Computed values

H-covered Si(001)-2×1, strained by +3.0% in its plane, reaction GeH4(g) + H* → GeH3* + H2(g) (exchange with a surface group; the two bonds swap partners) at a surface Si atom, 2.51 nm² cell / transition-state theory on rev-vdW-DF2//r2SCAN+rVV10 (remark: not checked against measurements; a lower path may exist) / log10 of the rate of crossing the barrier in s⁻¹ (from the gas at 1 Torr, per free site, 400 °C) -12.6 / log10 of the rate of crossing the barrier in s⁻¹ (from the gas at 1 Torr, per free site, 600 °C) -8.8 / log10 of the rate of crossing the barrier in s⁻¹ (from the gas at 1 Torr, per free site, 800 °C) -6.3 / log10 of the rate of crossing the barrier in s⁻¹ (from the gas at 1 Torr, per free site, 1000 °C) -4.6 / log10 of the rate constant of crossing the barrier in s⁻¹ (from the adsorbed state, 400 °C) -4.9
a-SiO2 surface with an areal OH density of 4.1 × 10¹⁴ cm⁻², reaction O-H* + Si2H6 → O-SiH2(SiH3)* + H2 (first ligand exchange), 1.45 nm² cell / transition-state theory on RPBE//r2SCAN+rVV10 (remark: r2SCAN+rVV10 missed its lab check on barriers; one patch of a glass that a learned potential made) / log10 of the rate of crossing the barrier in s⁻¹ (from the gas at 1 Torr, per free site, 100 °C) -25.4 / log10 of the rate of crossing the barrier in s⁻¹ (from the gas at 1 Torr, per free site, 200 °C) -19.9 / log10 of the rate of crossing the barrier in s⁻¹ (from the gas at 1 Torr, per free site, 300 °C) -16.3 / log10 of the rate of crossing the barrier in s⁻¹ (from the gas at 1 Torr, per free site, 400 °C) -13.8